{"compound": "V6Ge2B", "space_group": "P-62m", "method": "r²SCAN", "compression modulus [GPa]": 193}
{"compound": "CsNbMo2S3", "space_group": "P21/m", "method": "r2SCAN+rVV10", "compression modulus [GPa]": 36}
{"compound": "Ti2TcOs", "space_group": "Fm-3m", "method": "r²SCAN", "compression modulus [GPa]": 239}
{"compound": "trigonal CoNiAs2", "space_group": "#164", "method": "r²SCAN", "compression modulus [GPa]": 162}
{"compound": "tetragonal Gd2Pd2Bi", "space_group": "#127", "method": "r²SCAN", "compression modulus [GPa]": 86}
{"compound": "monoclinic Mg2ScO2(BO3)", "space_group": "#8", "method": "r²SCAN", "compression modulus [GPa]": 155}
{"compound": "LaPd2Sb2", "space_group": "P4/nmm", "method": "r²SCAN", "compression modulus [GPa]": 101}
{"compound": "tetragonal LaBeAl3", "space_group": "#107", "method": "r²SCAN", "compression modulus [GPa]": 79}
{"compound": "fluorite-type LuH2", "space_group": "Fm-3m", "method": "r²SCAN", "compression modulus [GPa]": 97}
{"compound": "Li3AlF6", "space_group": "R3", "method": "GGA-PBE", "compression modulus [GPa]": 57}
{"compound": "delafossite CoPdO2", "space_group": "R-3m", "measured": "bulk modulus = 224 GPa (delafossite, 3rd-order Birch-Murnaghan fit, high-pressure XRD)", "method": "r²SCAN", "compression modulus [GPa]": 229}
{"compound": "orthorhombic YAuZn", "space_group": "#44", "method": "r²SCAN", "compression modulus [GPa]": 87}
{"compound": "MgAu6Sb", "space_group": "Fm-3m", "method": "r2SCAN+rVV10", "compression modulus [GPa]": 129}
{"compound": "rhombohedral SiBCP", "space_group": "#160", "method": "GGA-PBE", "compression modulus [GPa]": 180}
{"compound": "YCr2Si2C", "space_group": "P4/mmm", "method": "r²SCAN", "compression modulus [GPa]": 154}
{"compound": "cubic TiTa", "space_group": "#221", "method": "GGA-PBE", "compression modulus [GPa]": 148}